We ran HSE06 on an O vacancy with added N near the interface of amorphous Al2O3 on amorphous InGaZnO4 (1.2 Å into the amorphous Al2O3 from interface 1) (remark: one site in one model; the passivant doesn't stay bonded at the defect; includes a wider rearrangement of the stack; an unsure charge correction; this method missed its lab check) and found that its +5/+3 trap level above the valence band edge of amorphous InGaZnO4 is 1.26 eV.

We ran r²SCAN on N on O's site with added H near the interface of amorphous SiO2 on amorphous InGaZnO4 (3.0 Å into the amorphous InGaZnO4 from interface 1) (remark: one site in one model; a metastable level in HSE06; the glass itself may hold the carrier; the passivant doesn't stay bonded at the defect; the same calculation in HSE06 missed its lab check) and found that its +1/0 trap level above the valence band edge of amorphous InGaZnO4 is 0.75 eV.